DFT results

## HfZr3Pt2 in P4mm
r²SCAN results
mean Bader basin volume (Hf): 16.9 Å³
mean Bader basin volume (Zr): 16.5 Å³
mean Bader basin volume (Pt): 25.0 Å³

## C14H12N2O in P-1
r2SCAN+rVV10 results
mean Bader basin volume (C): 9.9 Å³
mean Bader basin volume (H): 6.2 Å³
mean Bader basin volume (O): 17.6 Å³
mean Bader basin volume (N): 17.6 Å³

## Sr4Pt in Pm-3m
r²SCAN results
mean Bader basin volume (Sr): 41.3 Å³
mean Bader basin volume (Pt): 57.0 Å³

## La2NiPdAs2 in P-6m2
r²SCAN results
mean Bader basin volume (La): 21.5 Å³
mean Bader basin volume (Ni): 17.2 Å³
mean Bader basin volume (Pd): 21.0 Å³
mean Bader basin volume (As): 24.2 Å³